Calculated properties

compound & space group & method & static index of refraction (electronic only) & electronic contribution to the dielectric constant & Δn (long-wavelength limit) & 589 nm birefringence & photon energy hν at the 1 per micron onset of direct absorption [eV] & calculated onset–gap separation (E$_{onset}$ − E$_{gap}$) [eV] \\
\hline
Cr$_2$SeSCl$_2$ & Pmm2 & r2SCAN+rVV10 shifted to the HSE06 gap & 2.82 & 7.96 & 0.956 & 0.487 & 1.46 & 0.10 \\